## monoclinic Na2CdGeSeS3 in Cm, No. 8
DFT (PBEsol) results
mean clamped-ion dielectric constant: 5.982
directionally averaged long-wavelength refractive index: 2.446

## cubic Ac4SeS3Cl4 in P-43m, No. 215
DFT (r2SCAN) results
mean clamped-ion dielectric constant: 4.383
directionally averaged long-wavelength refractive index: 2.094
optical birefringence (extraordinary minus ordinary): 0.000

## monoclinic Lu3GaSiGe3O14 in C2/m, No. 12
DFT (PBEsol) results
mean clamped-ion dielectric constant: 4.474
directionally averaged long-wavelength refractive index: 2.115

## CsKNa2C4 in Pmm2
DFT (LDA) results
mean clamped-ion dielectric constant: 2.940
directionally averaged long-wavelength refractive index: 1.715

## cubic Ca3SbCl3 in Pm-3m, No. 221
DFT (PBEsol) results
mean clamped-ion dielectric constant: 4.745
directionally averaged long-wavelength refractive index: 2.178
optical birefringence (extraordinary minus ordinary): 0.000

## rhombohedral LiScAlBiO6 in R3, No. 146
DFT (PBEsol) results
mean clamped-ion dielectric constant: 5.274
directionally averaged long-wavelength refractive index: 2.297

## tetragonal AuGaSe2 in P4_2/m, No. 84
DFT (r2SCAN) results
mean clamped-ion dielectric constant: 4.975
directionally averaged long-wavelength refractive index: 2.230
optical birefringence (extraordinary minus ordinary): 0.155

## monoclinic calcium metaplumbate in C2/m, No. 12
DFT (PBEsol) results
remark: doubtful
mean clamped-ion dielectric constant: 5.218
directionally averaged long-wavelength refractive index: 2.284

## tetragonal hafnium germanate in I4_1/amd, No. 141
DFT (PBEsol) results
mean clamped-ion dielectric constant: 4.350
directionally averaged long-wavelength refractive index: 2.086

## monoclinic ZnGa2GeN4 in Pm, No. 6, with the lattice vectors of ZnAl2GeN4
DFT (PBEsol) results
remark: doubtful
mean clamped-ion dielectric constant: 6.002
directionally averaged long-wavelength refractive index: 2.450

## orthorhombic Sb2O2S in Pnnm, No. 58
DFT (r2SCAN) results
mean clamped-ion dielectric constant: 9.861
directionally averaged long-wavelength refractive index: 3.140

## rhombohedral KScSe2 in R3m, No. 160
DFT (PBEsol) results
mean clamped-ion dielectric constant: 6.714
directionally averaged long-wavelength refractive index: 2.591

## B3 calcium oxide
DFT (PBEsol) results
mean clamped-ion dielectric constant: 3.338
directionally averaged long-wavelength refractive index: 1.827
optical birefringence (extraordinary minus ordinary): 0.000
experiment: CaO (NaCl type, Fm-3m): electronic permittivity = 3.28; CaO (lime, cubic, Fm-3m): refractive index = 1.84 (at 589 nm)

## monoclinic AlGa2P2Sb in Cm, No. 8, under biaxial strain of +1% in the (100) plane
DFT (PBEsol) results
remark: doubtful
mean clamped-ion dielectric constant: 11.99
directionally averaged long-wavelength refractive index: 3.463

## orthorhombic ordered AlSBr0.5I0.5 in Pmm2, No. 25
SG4 results
mean clamped-ion dielectric constant: 5.039
directionally averaged long-wavelength refractive index: 2.245

## monoclinic KRbPdO2 in C2/m, No. 12
DFT (PBEsol) results
mean clamped-ion dielectric constant: 4.485
directionally averaged long-wavelength refractive index: 2.118

## orthorhombic Sr2Y3ScO8 in Pmn2_1, No. 31
r²SCAN+D3(BJ)-ATM results
mean clamped-ion dielectric constant: 3.949
directionally averaged long-wavelength refractive index: 1.987

## monoclinic LuBiO4 in C2/c, No. 15
DFT (PBEsol) results
remark: doubtful
mean clamped-ion dielectric constant: 7.374
directionally averaged long-wavelength refractive index: 2.716

## rhombohedral LiLu2NbO6 in R3, No. 146
r²SCAN+D3(BJ)-ATM results
mean clamped-ion dielectric constant: 4.022
directionally averaged long-wavelength refractive index: 2.006
optical birefringence (extraordinary minus ordinary): -0.063

## monoclinic ordered CaSn0.5Ge0.5Se2 in P2/m, No. 10, under biaxial strain of -2.25% in the (001) plane
AK13 results
mean clamped-ion dielectric constant: 8.367
directionally averaged long-wavelength refractive index: 2.893

## monoclinic YInGe2O7 in C2, No. 5
AM05 results
mean clamped-ion dielectric constant: 3.658
directionally averaged long-wavelength refractive index: 1.913

## triclinic ordered Sc0.5Ga0.5N in P1, No. 1
r²SCAN+D3(BJ)-ATM results
mean clamped-ion dielectric constant: 5.998
directionally averaged long-wavelength refractive index: 2.449

## monoclinic Li2CdSiSeSTe2 in Cm, No. 8
DFT (PBEsol) results
remark: doubtful
mean clamped-ion dielectric constant: 6.574
directionally averaged long-wavelength refractive index: 2.564

## triclinic Li2CdSiSeS2Te in P1, No. 1
DFT (PBEsol) results
mean clamped-ion dielectric constant: 5.961
directionally averaged long-wavelength refractive index: 2.442

## Al5P3Sb2 in I-4m2
DFT (PBEsol) results
remark: doubtful
mean clamped-ion dielectric constant: 9.944
κ_l,avg (300 K): 18.46 W/m·K
κ_ph(300 K) perpendicular to the c axis: 22.83 W/m·K
Tr(κ_L)/3 at 300 K with zero isotopic mass variance: 18.58 W/m·K
directionally averaged long-wavelength refractive index: 3.153

## tetragonal SrCu2SiS4 in I-42m, No. 121, under biaxial strain of +2.4% in the (001) plane
SOGGA results
remark: doubtful
mean clamped-ion dielectric constant: 7.370
directionally averaged long-wavelength refractive index: 2.715

## orthorhombic SrAgPO4 in Cmcm, No. 63
DFT (r2SCAN) results
mean clamped-ion dielectric constant: 3.172
directionally averaged long-wavelength refractive index: 1.781

## Mg2SiGePSb3 in P1
DFT (r2SCAN) results
remark: doubtful
mean clamped-ion dielectric constant: 11.44
directionally averaged long-wavelength refractive index: 3.382

## orthorhombic magnesium orthovanadate in Cmce, No. 64, uniaxial [001] strain of +3.6%
r²SCAN+D3(BJ) results
mean clamped-ion dielectric constant: 3.548
directionally averaged long-wavelength refractive index: 1.884

## Sn3GeC4 in Amm2
DFT (PBEsol) results
remark: doubtful
mean clamped-ion dielectric constant: 9.199
directionally averaged long-wavelength refractive index: 3.033

## ZnV2O6 in C2
DFT (PBEsol) results
mean clamped-ion dielectric constant: 4.610
directionally averaged long-wavelength refractive index: 2.147

## tetragonal Rb2KTcO4 in I-4, No. 82, P = 7.5 GPa
HLE16 results
remark: doubtful
mean clamped-ion dielectric constant: 2.927
directionally averaged long-wavelength refractive index: 1.711